First-principles data

PET-OMAD-S (machine-learned potential) run on Mg2PbS3 (P-3m1) finished: bulk modulus = 67 GPa
LDA run on cubic KORb (F-43m, No. 216) finished: bulk modulus = 36 GPa
HSE06 run on hexagonal ordered Ti2CS0.5Se0.5 (P-6m2, No. 187) finished: bulk modulus = 190 GPa
PET-OMat-S (machine-learned potential) run on monoclinic CHf2NTi2 (Pm, No. 6) finished: bulk modulus = 176 GPa
PBEsol run on tetragonal CuGaMo4 (I422, No. 97) finished: bulk modulus = 227 GPa
PET-OMat-S (machine-learned potential) run on tetragonal Mo2NiTi3 (P4/mmm, No. 123) finished: bulk modulus = 159 GPa
PBEsol run on monoclinic Cl4KRb2Tl (P2/m, No. 10) finished: bulk modulus = 19 GPa
PET-OMAD-S (machine-learned potential) run on rhombohedral As2BaLi4 (R-3m, No. 166) finished: bulk modulus = 35 GPa
HISS+SOC run on tetragonal AlInMgTe4 (I-4, No. 82) finished: bulk modulus = 27 GPa
PET-OMAD-S (machine-learned potential) run on tetragonal Cu2NbSi4Zr (P4mm, No. 99) finished: bulk modulus = 142 GPa
MACE-MPA-0 (machine-learned potential) run on orthorhombic ordered Zr0.5Ti0.5TaMo3 (Amm2, No. 38) finished: bulk modulus = 223 GPa
PBEsol run on tetragonal Al6RhTi (P4/mmm, No. 123) finished: bulk modulus = 127 GPa
PET-MAD-S 1.6 (machine-learned potential) run on rhombohedral LaSeSnY (R3m, No. 160) finished: bulk modulus = 58 GPa
PBEsol run on hexagonal PtSiTi (P-62m, No. 189) finished: bulk modulus = 205 GPa
PBEsol run on tetragonal AlPd2Pt (P4/mmm, No. 123) finished: bulk modulus = 209 GPa
PBEsol run on W4Rh (I4/m) finished: bulk modulus = 308 GPa
HSE06 run on cubic Au3NPd (Pm-3m, No. 221) finished: bulk modulus = 150 GPa
PET-OMAD-S (machine-learned potential) run on trigonal Hg3S5SeZn3 (P3m1, No. 156) finished: bulk modulus = 63 GPa
PBEsol run on LaIn2BiTeS3 (Pm) finished: bulk modulus = 30 GPa
LDA run on InAl2P2As (Cm) finished: bulk modulus = 79 GPa
PET-OMat-S (machine-learned potential) run on monoclinic ordered In0.75Ga0.25Se0.25S0.75 (Pm, No. 6) finished: bulk modulus = 14 GPa
SevenNet-0 (machine-learned potential) run on monoclinic GeNa2S3TeZn (Cm, No. 8) finished: bulk modulus = 29 GPa
PET-OMat-S (machine-learned potential) run on TiPdGe (F-43m) finished: bulk modulus = 135 GPa
Stillinger-Weber (force field) run on zinc-blende SZn (F-43m, No. 216) finished: bulk modulus = 79 GPa [experiment: bulk modulus = 77.1 GPa (sphalerite, 298 K, adiabatic, from single-crystal constants)]